Simulation summary

r²SCAN+rVV10 run on LuIr₂(100) grown on HoMg(100) finished: separation work = 4.36 J/m^2, shortest nearest-neighbor distance across the interface = 2.63 angstrom, junction contact potential = 1.02 eV
r²SCAN+rVV10 run on yttrium dititanate (110) grown on cubic cadmium sulfide (110) finished: separation work = 0.50 J/m^2, shortest nearest-neighbor distance across the interface = 2.19 angstrom, interfacial dipole energy = -0.79 eV